According to PW91, ordered In₀.₅Ga₀.₅P (P4/mmm, #123) has an average volume per atom of 20.8 Å³/atom. At the LDA level, WMoGeSi₃ (P4mm, #99) (ε_biax = +1.2% in the (001) plane) shows a ΔE vs. the undeformed cell of 5.905 meV atom⁻¹ and a mean in-plane normal stress in the tension-positive convention of 5.754 GPa.